| formula | space group | system | functional | remark | work function [eV] | experiment |
|---|---|---|---|---|---|---|
| AlPdMgBa | #160 | (11-20) face, 6.7 Å slab | DFT-HSE06 | - | 2.92 | - |
| AgAuSr | #62 | (110) face, 6.0 Å slab | DFT-HSE06 | - | 3.38 | - |
| Rh2PtIn | I4/mmm | (100) surface, 8.0 Å film | r2SCAN+SOC | - | 4.90 | - |
| Ag2Ba | #191 | (11-20) face, 12.0 Å slab | DFT-r2SCAN | - | 2.92 | - |
| MoTaAs2 | #164 | (10-10) face, 5.7 Å slab | DFT-r2SCAN | - | 4.67 | - |
| CoCr2B2 | #127 | (101) face, 7.8 Å slab | DFT-PBEsol | doubtful | 4.46 | - |
| Ga2GeBi | #122 | (110) face, 10.6 Å slab | HISS | - | 4.65 | - |
| Cu3AsTe4 | #31 | (010) face, 14.3 Å slab | HISS | - | 5.76 | - |
| ZnNi4 | #166 | (10-11) face, 6.5 Å slab | DFT-PBEsol | - | 4.74 | - |
| Au2Sr2Ba5 | #164 | (11-20) face, 8.9 Å slab | BEEF-vdW | - | 2.62 | - |
| Ga2Ti | - | (001) film, approximately 12 Å thick | DFT (LDA) | - | 4.32 | - |
| ZnRh2Nb | #139 | (100) face, 8.1 Å slab | MVS | - | 4.44 | - |
| WTi2B2 | #127 | (100) face, 9.0 Å slab | TM | - | 3.98 | - |
| SrB6 | #221 | (110) face, 14.8 Å slab | DFT-PBEsol | - | 4.94 | SrB6 (Pm-3m): work function = 2.67 eV (thermionic emission) |
| Ta2TiSi2 | #127 | (100) face, 13.2 Å slab | BEEF-vdW | - | 4.49 | - |
| In4Rh5Mn | #123 | (110) face, 4.5 Å slab | DFT-r2SCAN | - | 4.51 | - |
| SrBa3 | #12 | (100) face, 15.3 Å slab | DFT-r2SCAN | - | 2.30 | - |
| MgSr4Ba5 | #123 | (110) face, 12.3 Å slab | DFT-HSE06 | - | 2.42 | - |
| Sn2S3Te | Pmc21 | sheet, 2 layers | PBEsol+D3(BJ) | doubtful | 5.72 | - |
| Pt8Co | #139 | (100) face, 12.4 Å slab | DFT-HSE06 | doubtful | 5.03 | - |
| CuAg3 | - | (0001) film, thickness ~9 Å, Au replacing the outermost Ag atoms | DFT-r2SCAN | doubtful | 4.85 | - |
| Pt4AgZn5 | P4/mmm | (110) surface, 8.0 Å film | DFT-r2SCAN | - | 4.68 | - |
| BiSr2F2 | #139 | (101) face, 7.8 Å slab | SOGGA | doubtful | 2.14 | - |
| RhNi3Se8 | P-3m1 | sheet, 2 layers | r2SCAN+rVV10 | - | 5.49 | - |
| Ni3RuY4 | #123 | (110) face, 11.8 Å slab | SOGGA | - | 3.36 | - |
| In4Rh2Ir | #166 | (10-11) face, 3.8 Å slab | r2SCAN+SOC | - | 3.83 | - |
| MoTaSi | #46 | (010) face, 9.0 Å slab | r2SCAN+SOC | - | 3.92 | - |
| MoPAs | Cmc21 | (010) surface, 22.9 Å film | DFT-PBEsol | - | 4.79 | - |
| Fe3VZr2 | #194 | (10-10) face, 13.0 Å slab | DFT-r2SCAN | doubtful | 3.61 | - |
| WCa3N3 | #176 | (0001) face, 10.0 Å slab | N12 | - | 2.55 | - |
| La2Sb | #62 | (001) face, 15.7 Å slab | HSE12 | - | 2.65 | - |
| Pt3Ba | #166 | (10-10) face, 5.2 Å slab | DFT-r2SCAN | - | 3.38 | - |